First-principles data

1. amorphous multicomponent oxide with In, Ga and Zn cations in a mole ratio of 1:1:4, 12 Ga atoms, defect-free, quenched sample 5: r2SCAN with semicore states (remark: such values missed their lab check; a learned potential made the glass) average magnitude of the ⁷¹Ga quadrupole coupling constant C_Q over all Ga atoms 13.3 MHz
2. amorphous multicomponent oxide with In, Ga and Zn cations in a mole ratio of 3:2:1, 24 Ga atoms, defect-free, quenched sample 7: LAK on r2SCAN geometries (remark: such values missed their lab check; a learned potential made the glass) average magnitude of the ⁷¹Ga quadrupole coupling constant C_Q over all Ga atoms 16.0 MHz, mean absolute ⁷¹Ga quadrupolar coupling constant C_Q over the 14 sites coordinated by 4 O atoms 16.6 MHz, mean absolute ⁷¹Ga quadrupolar coupling constant C_Q over the 10 sites coordinated by 5 O atoms 15.3 MHz